DFT results

uncovered (111) face of rhodium, C atom (bonded to O and S) of intact adsorbed COS, 1.01 nm⁻² coverage by r²SCAN ΔSCF on r²SCAN+rVV10 geometries (remark: not checked against measurements; at best metastable, as a reacted form is lower) => core-level C 1s binding-energy shift (relative to C bonded to O and S in gaseous COS, after adding the adsorbate-free surface's work function) -3.56 eV, initial-state part of the C 1s shift (relative to C bonded to O and S in gaseous COS, after adding the adsorbate-free surface's work function) 0.88 eV, final-state (screening) part of the C 1s shift (relative to C bonded to O and S in gaseous COS, after adding the adsorbate-free surface's work function) -4.44 eV
interstitial O in amorphous In-Zn oxide (In:Zn = 1:3), at a site where it rests at charge 0 as a peroxide ion, with O bonded to Zn at 2.12 Å, In at 2.16 Å, and O bonded to Zn at 1.99 Å, Zn at 2.04 Å, Zn at 2.13 Å by DFT (r2SCAN) (remark: a learned potential made the glass; not checked against measurements, and a related check on crystals missed; a single hole may be bound too weakly; one site in one model) => transition level below conduction band (0/-1) 0.55 eV, transition level below conduction band (-1/-2) 0.51 eV, transition level above valence band (0/-1) 0.39 eV, transition level above valence band (-1/-2) 0.44 eV
amorphous TiO2 with 4.1 OH per nm², H2O adsorbed on a full inhibitor layer of butylphosphonic acid (bound by BuPO3H2 + OH* → PC4H10O3* + H2O; 3.4 per nm²), 1.46 nm² cell by transition-state theory on ωB97M-V//r²SCAN+rVV10 (remark: r2SCAN+rVV10 missed its lab check on layers' densities and losses; one patch of a glass that a learned potential made) => Arrhenius activation energy of molecular desorption (250 °C) 0.50 eV, log10 of the rate constant of molecular desorption in s⁻¹ (150 °C) 10.1, log10 of the rate constant of molecular desorption in s⁻¹ (250 °C) 11.2, log10 of the rate constant of molecular desorption in s⁻¹ (350 °C) 12.0, log10 of the rate constant of molecular desorption in s⁻¹ (450 °C) 12.5
decomposition of adsorbed CHCHCHCHC to adsorbed CHCHCH and adsorbed CHC on Al/Ni-terminated NiAl(110) by optB88-vdW//rev-vdW-DF2 (remark: not checked against measurements) => reaction energy (each species adsorbed separately) 0.56 eV
amorphous InGaZnO4 quenched at 270 K/ps, O atom (neighbours Ga at 1.87 Å (which has 3 O), Zn at 2.04 Å (4 O), In at 2.18 Å (5 O), In at 2.29 Å (6 O); 3.25 Å from the defect) at an O vacancy (charge 0; the missing O was bonded to 1 In and 2 Ga; nearest metals Ga at 1.7 Å, In at 2.0 Å, Ga at 2.1 Å, Ga at 3.0 Å and Zn at 3.3 Å), 1 eV broadening applied, energy calibrant: measured ZnO peak by r²SCAN with a full core hole (remark: not checked against measurements; a learned potential made the glass) => peak cross-section of the O K-edge absorption (1st of 3 peaks) 0.65 Mb, peak cross-section of the O K-edge absorption (2nd of 3 peaks) 0.91 Mb, peak cross-section of the O K-edge absorption (3rd of 3 peaks) 0.91 Mb
F-43m phase of GaAs with S-for-As substitution at 6.25% of the As positions (doping level 1.4×10²¹ cm⁻³), neutral dopants in a periodic supercell, undoped r2SCAN lattice parameters, without SOC by HSE06 on r²SCAN geometries (remark: not checked against measurements) => band velocity relative to the undoped band's (corrected for the array's band folding, at the Fermi surface) 0.96, spectral weight kept by the unfolded band (at the Fermi surface) 83 %, share of the band on S (at the Fermi surface) 6.4 %, share of the band on the replaced atom before doping (at the Fermi surface) 2.4 %
WZ Ga0.67Sc0.33N(0001) between Mo-terminated MoN(0001) plates with no voltage across them, 8 cation planes thick, ordered alloy with zigzag chains of the rarer cation, NiAs-type MoN strained to fit the film, single domain by HSE06 band edges on the r²SCAN+rVV10 line-up (remark: this method missed its lab check; an interface reacted) => electron barrier (interface that the polarization points away from) 1.43 eV, electron barrier (interface that the polarization points toward) 1.45 eV, hole barrier (interface that the polarization points away from) 2.86 eV, hole barrier (interface that the polarization points toward) 2.83 eV
fluorinated α-Al2O3(0001), with 15.3 bridging F per nm², etch step *AlF3 + HF(g) → *AlF3-F + H (on 1 O) (HF splitting its H-F bond), cell area 1.37 nm² by rev-vdW-DF2//r²SCAN+rVV10 (remark: not checked against measurements) => adsorption energy before reaction (negative if bound) -0.13 eV
an isolated pair of neutral Zn and Tc atoms, lowest electronic state found, relative to the separate atoms by scalar-relativistic ωB97M-V (remark: not checked against measurements) => interaction energy (0.7 Å apart) 584.6 eV, interaction energy (0.8 Å apart) 342.8 eV, interaction energy (0.9 Å apart) 211.1 eV, interaction energy (1 Å apart) 133.5 eV, interaction energy (1.1 Å apart) 85.55 eV, interaction energy (1.2 Å apart) 55.42 eV
amorphous In-Ga-Zn oxide (In:Ga:Zn = 3:1:1), O atom (bonded to 1 In, 1 Ga and 2 Zn; 3.56 Å from the defect) at an O vacancy holding one H (charge +1; as H on metal; the missing O was bonded to 2 In and 1 Zn; nearest metals In at 1.9 Å, In at 2.2 Å, Zn at 3.0 Å, Ga at 3.2 Å and In at 3.7 Å) by DFT (r2SCAN) (remark: such values missed their lab check; a learned potential made the glass; includes a lasting rearrangement of the glass) => quadrupole coupling C_Q of ¹⁷O 1.95 MHz, field-gradient asymmetry η 0.56
La/N co-doped SrHfO3 perovskite (1 La replacing Sr and 1 N replacing O per 8 f.u.), stress-free Pm cell, most stable ordering found, pseudocubic frame with a ≤ b ≤ c, single-domain state at 0 K, strain held fixed by DFT (PBEsol) (remark: the same calculation in r2SCAN+rVV10 missed its lab check; the cell is polar, so this may be a frozen ferroelectric's response) => mean static permittivity 32.0, static permittivity along a 31.5, static permittivity along b 31.1, static permittivity along c 33.4
Pt(111) without adsorbates, one impact of a neutral 14.3 eV Xe atom, 45° off-normal incidence, aimed along a line 0.88 Å from one top-layer Pt atom and 1.29 Å from another, substrate temperature 0 K, at the instant of maximum force on the projectile by DFT (r2SCAN) (remark: not checked against measurements; one trajectory, not a mean) => potential energy (relative to the slab at rest and the projectile far away) 6.91 eV
RuO4 on hydroxylated monoclinic ZrO2(-111) with 4.5 bridging OH per nm², 0.75 intact molecules per nm² by ωB97M-V//r²SCAN+rVV10 (remark: not checked against measurements; a bond of the surface opens) => adsorption energy (negative if bound) -1.06 eV
gas-phase dissociative electron attachment e⁻ + GeH(OMe) → Ge(OMe)⁻ + H by ωB97M-V//ωB97X-D3(BJ) (remark: not checked against measurements) => thermochemical threshold energy at 0 K 2.29 eV
substitutional fluorine impurity (F_O) in amorphous In-Ga-Zn-O of composition In:Ga:Zn = 10:1:1, averaged across sites, E_F at the CBM, relative to half the F2 and half the O2 energies by HSE06 (relaxed in HSE06) (remark: a learned potential made the glass; not checked against measurements; the sites that gave a value needn't be typical; some sites trap no further electrons; some of its traps are shallow in r2SCAN, and may ionise in a larger cell) => formation energy (charge -1) 0.84 eV
H-terminated Ge(111) (one H per surface Ge atom), etch step (*Ge)3GeF + HCl(g) → (*Ge)2GeClF + *GeH (HCl breaking the Ge-Ge back bond), cell area 1.25 nm² by r²SCAN+rVV10 => Ge-Cl distance at the transition state (a bond that the reaction forms) 2.54 Å, Ge-H distance at the transition state (a bond that the reaction forms) 1.81 Å, Cl-H distance at the transition state (a bond that the reaction breaks) 1.55 Å, Ge-Ge distance at the transition state (a bond that the reaction breaks) 2.92 Å, lower bound on the transition state's imaginary frequency 651 cm-1